Simulation summary

CrB-type AlHf, after r2SCAN structural relaxation, unit cell with a < c < b by r²SCAN + Boltzmann transport with a constant mean free path (remark: this method missed its lab check; so anisotropic that a polycrystal's value can lie far from the mean) → single-band carrier concentration at 295 K from the absolute value of the mean R_H 1.20 ×10²² cm⁻³, Hall mobility per nm of mean free path at 295 K 4.11 cm²/Vs
Si0.5Ge0.5(100)-(2×1), with one H on each dimer atom, etch step (*Si)SiF3 + HF(g) + H2O(g) → *SiH + H2O(g) + SiF4(g) (HF breaking the last Si-Si back bond, with H2O as the proton's relay; once the site has reacted with 2 HF), Si site, starting bond distances to F/F/F/Si = 1.58/1.59/1.59/2.33 Å, 1.22 nm² cell by RPBE//r²SCAN+rVV10 (remark: not checked against measurements; one random arrangement of the alloy) → total binding energy of the two co-adsorbed molecules before reaction (negative if bound) -0.29 eV, ΔE_rxn (separated reactants → separated products) -1.86 eV, reaction energy to the adsorbed products, referenced to the separated reactants, excluding desorption -1.61 eV, energy required to desorb both product molecules into the gas phase -0.25 eV
cyclo-C(CHCH3)CHCHCHCH adsorbed on the Ni/Si-terminated NiSi(111) surface by detailed balance with unit sticking on r²SCAN+rVV10//rev-vdW-DF2 (remark: the same calculation in rev-vdW-DF2 missed its lab check on binding energies) → log10(k_d/s⁻¹) for desorption at 200 °C -9.3, log10(k_d/s⁻¹) for desorption at 300 °C -4.4, log10(k_d/s⁻¹) for desorption at 400 °C -1.0
Ru(0001) (clean surface), N atom (in C2H6NSi; bonded to 2 C and Si) of reacted SiH3(NMe2) (split into C2H6NSi (on Ru) and 3 × H (on Ru)), 0.99 nm⁻² coverage by r²SCAN+rVV10 (remark: other products may be lower) → interatomic distance between bonded N and C atoms 1.45 Å, interatomic distance between bonded N and Si atoms 1.69 Å, height along the surface normal, measured from the adsorbate-free slab's topmost heavy atom 3.5 Å
InAs (F-43m) with Ge on 6.25% of the As sites (1.1×10²¹ cm⁻³), periodic array of neutral dopants, at the undoped r2SCAN+rVV10 lattice, no spin-orbit coupling by DFT (r2SCAN) (remark: not checked against measurements) → energy difference between the valence band edge and the Fermi level (E_v − E_F) 0.249 eV, conduction band minimum relative to the Fermi level 0.347 eV
dicobalt hexacarbonyl tert-butylacetylene adsorbed on bare monoclinic HfO2(-111), coverage 0.76 per nm², reacted: 3 of its O on 1 Hf, 1 of its Co on 1 O, rearranged, and in the adsorbate 1 Co-C bond opened and 1 C-C and 2 Co-C bonds formed by rev-vdW-DF2//r²SCAN+rVV10 (remark: not checked against measurements; other products may be lower) → reactive adsorption energy relative to the gas-phase molecule (negative = exothermic) -1.77 eV
ZrBe2 (space group P6/mmm), r2SCAN structure by r²SCAN + spin-orbit coupling (remark: the lattice has imaginary phonons at 295 K in one or more functionals) → Fermi velocity averaged over the Fermi surface 4.85 ×10⁵ m/s
beta-Si3N4 (space group P63/m), B on Si's site next to C on N's site, charge 0, on the N site with 3 Si at 1.73 Å, atom: C with 1 B at 1.75 Å, 1 N at 1.87 Å and 2 Si at 1.89 Å, part of the defect by DFT (r2SCAN) → ground-state partial charge on carbon from Bader analysis -1.66 e